a-InGaZnO4 obtained at a quenching rate of 3 K ps⁻¹, O atom (bonded to 1 Ga and 2 Zn; 3.39 Å from the defect) at an O vacancy holding two H (charge 0; as two H on metals; the missing O was bonded to 3 Ga; nearest metals Ga at 1.6 Å, Ga at 2.1 Å, Ga at 2.8 Å, Ga at 2.9 Å and Zn at 3.3 Å) by HSE06 on r2SCAN geometries (remark: such values missed their lab check; a learned potential made the glass; includes a lasting rearrangement of the glass) → ¹⁷O quadrupolar coupling constant C_Q -4.61 MHz